We ran r2SCAN on the −1 charge state of NV in diamond at a lattice strain of (−0.5, −0.5, 0)% and found that its 0–0 transition energy is 2.085 eV, its radiative decay time is 21.0 ns and its z-axis Stark dipole moment is 2.62 D.
We ran PBE on the charge-neutral OV defect with three germanium atoms in side positions in 3C-SiC strained by (−2, −2, 0)% and found that its 0–0 transition energy is 1.678 eV, its Huang-Rhys factor S is 1.87 and its z-axis Stark dipole moment is -0.891 D.
We ran PBE on h-BN strained by (+2, +2)% with C replacing B at (0,0) and (1,2) and N at (1,1) and (1,2), O replacing N at (-1,1) and Be replacing B at (-1,1) and found that its 0–0 transition energy is 1.877 eV, its Huang-Rhys factor S is 2.44, its Stark dipole Δμ is 17.0 D and its triplet excitation energy is 1.51 eV.